Simulation summary

optB86b-vdW run on a 4-layer stack of MoS2 in AbA BcB CaC AbA stacking, sites lettered from the bottom, anions in capitals (remark: not checked against measurements) finished: a (fixed at the monolayer value) = 3.161 Å, interlayer binding energy per interface = 25.22 meV/Å^2, electrostatic potential difference (vacuum above minus vacuum below) = -178.0 mV, out-of-plane polarization P_2D (positive upward) = -1.576 pC/m
PBEsol run on (11-27) symmetric tilt boundary about the [1-100] axis in hexagonal close-packed Ru (remark: the same calculation in r2SCAN missed its lab check) finished: γ_GB = 2.298 J m⁻²
r²SCAN+rVV10 run on fluorinated bixbyite In2O3(111), with 3.4 bridging F per nm², etch step HCl(g) → Cl (on 3 In) + H (on 1 O) (HCl splitting its H-Cl bond, starting over In and O), 1.78 nm² cell finished: computed band gap of the thin slab before the reaction step, including surface states = 1.73 eV, computed band gap of the thin slab with adsorbed products, including surface states = 1.73 eV
RPBE at r²SCAN's lattice run on cubic gallium(III) phosphide, P_Ga center, charge +2, Td symmetry, local vibrational mode: the only one found about its light atoms, 3-fold degenerate (remark: further local modes may be missing; may lie within the host's longitudinal optical band) finished: harmonic vibrational frequency (64-site supercell, single k-point) = 419 cm^-1
HSE06-D3//r²SCAN+rVV10 run on TiCp(OMe)3 adsorbed on α-cristobalite SiO2(101) with 4.9 single silanols per nm², coverage 0.61 per nm², intact (remark: the same calculation in r2SCAN+rVV10 missed its lab check) finished: adsorption energy, negative when adsorption is favourable = -1.30 eV
r²SCAN + Landauer transport run on Σ57 (227)[1-10] symmetric tilt grain boundary in fcc Cu (remark: this method missed its lab check; a lower structure may exist) finished: ASR (area-specific resistance) = 0.0958 fΩ m², mean reflection coefficient for electrons = 9.80 %, areal Landauer conductance = 1.023 ×10¹⁵ S/m²
r2SCAN run on fcc aluminium, V_Al center, in the lowest form on its migration path (remark: the same calculation in PBEsol missed its lab check) finished: defect relaxation volume = -4.2 Å³
harmonic transition-state theory on optB88-vdW//rev-vdW-DF2 run on dissociation of CH2C* into CHC* and H* on the Si-terminated TiSi(210) surface (lattice parameters b < c < a) (remark: the same calculation in rev-vdW-DF2 missed its lab check on barriers) finished: log₁₀ of the forward rate constant k_f (s⁻¹) at 200 °C = 2.6, log₁₀ of the forward rate constant k_f (s⁻¹) at 300 °C = 4.4, log₁₀ of the forward rate constant k_f (s⁻¹) at 400 °C = 5.7, log10 k_b (s⁻¹ per site, unit coverages) at 300 °C = 7.1
ωB97X-D3(BJ) run on transition state of the gas-phase reaction Hf(CH3CH(CH3)O)4 + SiH3OH → Hf(CH3CH(CH3)O)3(OSiH3) + CH3CH(CH3)OH, singlet path; second reactant: a molecular model of a lone silanol, in its smallest model; surface modeled: silica finished: r(Hf–O) for the bond being broken = 2.15 Å, Mayer bond order (MBO) of the Hf–O bond being broken = 0.58, r(H–O) for the bond being broken = 1.18 Å, Mayer bond order (MBO) of the H–O bond being broken = 0.49, Hf-O distance (forming bond) = 2.25 Å, Mayer's bond order for the nascent hafnium-oxygen bond = 0.45
r²SCAN+rVV10 run on a Ga dangling bond (backed by three N) near the interface of Si3N4 on the polar faces of GaN, 0.6 Å into the GaN from interface 1, the Ga face, (0001), of GaN against Si3N4, total charge 0, reaction: Ga• + H2 → Ga-H + H (remark: one path at one site in one model; the released atom ends up bonded, not free; the H2 is bound to the site; not checked against measurements) finished: forward activation energy = 0.61 eV, reverse barrier = 1.26 eV, energy of reaction (final minus initial state) = -0.65 eV
transition-state theory on rev-vdW-DF2//r²SCAN+rVV10 run on otherwise H-passivated Si(001)-2×1 surface with rebonded SB steps, reaction GeH4(g) → GeH3* + H* (dissociative adsorption) at two neighbouring rebonded atoms at a step's foot (bare Si and bare Si), 4.73 nm² cell (remark: r2SCAN+rVV10 missed its lab check on barriers) finished: log10 of the rate constant in s⁻¹ from the adsorbed state at 800 °C = 11.7, log10 of the rate constant in s⁻¹ from the adsorbed state at 1000 °C = 11.7
r2SCAN run on Mo (molybdenum) (space group Im-3m, no. 229), Bi_Mo center finished: point-defect relaxation volume from a 216-site supercell calculation = 7.3 Å³, shortest defect–Mo distance = 2.82 Å, Bader net charge of the bismuth atom forming the defect = -0.38 e
ωB97M-V//ωB97X-D3(BJ) run on gaseous Co(C2Me2)(NO), name: (2-butyne)(nitrosyl)cobalt (remark: not checked against measurements; spin-contaminated) finished: adiabatic electron affinity (AEA) = 0.95 eV
r²SCAN+rVV10 run on β-Si3N4(0001) with 6.0 NH2/nm² and 6.0 NH/nm², band of the bend of NH bonded to two Si (mixed with the antisymmetric Si-N stretch of NH bonded to two Si; one mode per cell) at the reacting site after the step N-H* + Hf(NEtMe)4 → N-Hf(NEtMe)3* + HNEtMe, 1.5 nm² cell (remark: such values missed their lab check in r2SCAN+rVV10; the product may have lower forms) finished: harm. freq. = 1155 cm^-1, harmonic frequency ω of the deuterated analog (D for H) = 1044 cm^-1
rev-vdW-DF2 run on the reaction COOH* → CO2* + H* on Ir(211) (remark: this method missed its lab check) finished: intrinsic activation energy of the surface step, from the adsorbed reactant = 1.01 eV
PBEsol on r²SCAN geometries run on HfN (hafnium mononitride) (space group Fm-3m, no. 225), Hf vacancy (V_Hf) diffusion, self-diffusion, rich limits set by the pure elements or spontaneous vacancies, ignoring other compounds (remark: the same calculation in r2SCAN missed its lab check; diffusion in real samples may be far faster) finished: activation energy of diffusion with equilibrium vacancies, Hf-rich = 6.80 eV, activation energy of diffusion with equilibrium vacancies, N-rich = 4.90 eV